Within transition-state theory on r²SCAN+rVV10, the reaction [C4H9S]* + TaCl5 → Cl* + [C4H9S]TaCl4 at a full inhibitor layer of butanethiol (bound by BuSH → C4H9S* + ½ H2; 5.7 per nm²) on pristine Ru(0001) (A = 1.57 nm², P = 10 Pa) (remark: not checked against measurements; from a constrained structure, not a true saddle; the top may be a constrained point on the way into the layer; with estimated vibrations) is found to have a log10 of the net rate per site in s⁻¹, ignoring competing reactions (250 °C) of -15.9, a log10 of the net rate per site in s⁻¹, ignoring competing reactions (400 °C) of -12.6 and a log10 of the net rate per site in s⁻¹, ignoring competing reactions (550 °C) of -10.5.

The reaction Mo(CO)6 → Mo(CO)5* + CO* at a full inhibitor layer of methanesulfonic acid (bound by MeSO3H → CH3SO3* + ½ H2; 5.6 per nm²) on bare TiN(100) (1.78 nm² cell, gas at 10 Pa) was studied in transition-state theory on optB88-vdW//r²SCAN+rVV10 (remark: not checked against measurements; from a constrained structure, not a true saddle; its electronic state is in doubt; the final products' energy is unknown; with estimated vibrations), where its log10 of the net rate per site in s⁻¹, ignoring competing reactions (150 °C) equals -81.2, its log10 of the net rate per site in s⁻¹, ignoring competing reactions (250 °C) equals -66.1 and its log10 of the net rate per site in s⁻¹, ignoring competing reactions (350 °C) equals -55.8.

Within transition-state theory on r²SCAN+rVV10, the reaction Zr(NMe2)4 → C8H23N4Zr* + H* (by C-H scission; Zr(NMe2)4 = tetrakis(dimethylamido)zirconium) at a full inhibitor layer of butanethiol (bound by BuSH → C4H9S* + ½ H2; 6.1 per nm²), less one molecule per cell, on pristine W(110) (A = 1.48 nm², P = 10 Pa) (remark: not checked against measurements; from a constrained structure, not a true saddle; the final products' energy is unknown; the reference layer relaxed to a lower form; with estimated vibrations) is found to have a log10 of the net rate per site in s⁻¹, ignoring competing reactions (150 °C) of -45.0, a log10 of the net rate per site in s⁻¹, ignoring competing reactions (250 °C) of -37.8 and a log10 of the net rate per site in s⁻¹, ignoring competing reactions (350 °C) of -32.8.

The reaction Mo(CO)2(NO)* + H2 → Mo(CO)(NO)(H2)* + CO on β-Si3N4(0001) with 6.0 OH and 6.0 NH per nm², carrying the product of O-H* + Mo(MeCp)(CO)2(NO) → O-Mo(CO)2(NO)* + MeCpH (A = 1.50 nm², P = 10 Pa) was studied in transition-state theory on rev-vdW-DF2//r²SCAN+rVV10 (remark: not checked against measurements; a higher saddle may lie on the way; the precursor's own reaction is doubtful; the saddle may be that of another motion; the slab has a lower form), where its log10 of the net rate per site in s⁻¹, ignoring competing reactions (150 °C) equals -10.8, its log10 of the net rate per site in s⁻¹, ignoring competing reactions (250 °C) equals -8.0, its log10 of the net rate per site in s⁻¹, ignoring competing reactions (350 °C) equals -6.1 and its log10 of the net rate per site in s⁻¹, ignoring competing reactions (450 °C) equals -4.7.

Within transition-state theory on optB88-vdW//r²SCAN+rVV10, the reaction O-H* + Mo(NtBu)2(NMe2)2 → O-Mo(NtBu)2(NMe2)* + HNMe2 (Mo(NtBu)2(NMe2)2 = bis(tert-butylimido)bis(dimethylamido)molybdenum) on amorphous HfO2 surface bearing 6.7 OH groups per nm² (A = 2.39 nm², P = 10 Pa) (remark: r2SCAN+rVV10 missed its lab check on sticking probabilities; one patch of a glass that a learned potential made) is found to have a log10 of the net rate per site in s⁻¹, ignoring competing reactions (150 °C) of 4.2, a log10 of the net rate per site in s⁻¹, ignoring competing reactions (250 °C) of 4.1, a log10 of the net rate per site in s⁻¹, ignoring competing reactions (350 °C) of 4.0 and a log10 of the net rate per site in s⁻¹, ignoring competing reactions (450 °C) of 3.6.

Within transition-state theory on r²SCAN+rVV10, the reaction O-H* + Al(iBu)3 → O-Al(iBu)2* + isobutane (Al(iBu)3 = triisobutylaluminium) at a full inhibitor layer of (dimethylamino)trimethylsilane (bound by SiMe3(NMe2) + H* → SiC3H9* + C2H7N; 2.8 per nm²), less one molecule per cell, on amorphous SiO2 surface bearing 4.1 OH groups per nm² (A = 1.45 nm², P = 10 Pa) (remark: not checked against measurements; one patch of a glass that a learned potential made; the slab has a lower form; with estimated vibrations) is found to have a log10 of the net rate per site in s⁻¹, ignoring competing reactions (150 °C) of 0.9, a log10 of the net rate per site in s⁻¹, ignoring competing reactions (250 °C) of 0.0 and a log10 of the net rate per site in s⁻¹, ignoring competing reactions (350 °C) of -0.6.

Within transition-state theory on rev-vdW-DF2//r²SCAN+rVV10, the reaction [C6H6N]* + CoCp(CO)2 → C5H5* + [C6H6N]Co(CO)2 (CoCp(CO)2 = dicarbonyl(cyclopentadienyl)cobalt) at a full inhibitor layer of aniline (bound by aniline → C6H6N* + ½ H2; 5.4 per nm²), less one molecule per cell, on pristine Cu(111) (A = 1.48 nm², P = 10 Pa) (remark: not checked against measurements; a higher saddle may lie on the way; a lower path may exist; an inhibitor lifts off the surface, over an unknown barrier; from a constrained structure, not a true saddle; with estimated vibrations) is found to have a log10 of the net rate per site in s⁻¹, ignoring competing reactions (150 °C) of -28.6, a log10 of the net rate per site in s⁻¹, ignoring competing reactions (250 °C) of -23.3 and a log10 of the net rate per site in s⁻¹, ignoring competing reactions (350 °C) of -19.6.

The reaction Si3H8 → SiH(SiH3)2* + H* (with one of the surface's OH pulled off it and onto the Si in the product's settled form, so that the unit has no bond to the surface) on amorphous Al2O3 with 7.2 OH per nm² (1.11 nm² cell, gas at 10 Pa) was studied in transition-state theory on optB88-vdW//r²SCAN+rVV10 (remark: r2SCAN+rVV10 missed its lab check on sticking probabilities; a higher saddle may lie on the way; a product has no bond to the surface, and might desorb; includes a surface proton's move; one patch of a glass that a learned potential made; the product can fall back, so it assumes a further step that takes 1 s; the slab has a lower form; with estimated vibrations), where its log10 of the net rate per site in s⁻¹, ignoring competing reactions (150 °C) equals -11.1, its log10 of the net rate per site in s⁻¹, ignoring competing reactions (250 °C) equals -11.8, its log10 of the net rate per site in s⁻¹, ignoring competing reactions (350 °C) equals -12.3 and its log10 of the net rate per site in s⁻¹, ignoring competing reactions (450 °C) equals -12.6.

The reaction Mo(CO)6 → Mo(CO)5* + CO* at a full inhibitor layer of butyltrihydroxysilane (bound by Si(nBu)(OH)3 → SiC4H11O3* + ½ H2; 5.2 per nm²), less one molecule per cell, on pristine Mo(110) (A = 1.54 nm², P = 10 Pa) was studied in transition-state theory on rev-vdW-DF2//r²SCAN+rVV10 (remark: not checked against measurements; from a constrained structure, not a true saddle; the final products' energy is unknown; the reference layer relaxed to a lower form; with estimated vibrations), where its log10 of the net rate per site in s⁻¹, ignoring competing reactions (150 °C) equals -53.0, its log10 of the net rate per site in s⁻¹, ignoring competing reactions (250 °C) equals -43.5 and its log10 of the net rate per site in s⁻¹, ignoring competing reactions (350 °C) equals -37.1.